vdW-DF-cx run on VWN2 (P-62m) (remark: doubtful: it includes the strain energy of another functional's geometry) finished: energy of mixing from WN and VN in the P-6m2 structure = -95.03 meV/atom